Calculated properties

- rhombohedral Tl2YGaCl6 [R-3]: r2SCAN+rVV10 occupation n_6s per Tl atom 2.0, thallium 6s band centre (filled states only, valence band top at zero) -3.61 eV, occupation n_6p per Tl atom 0.6, occupation n_4d per Y atom 1.6, occupation n_4s per Ga atom 1.9, gallium 4s band centre (filled states only, valence band top at zero) -2.37 eV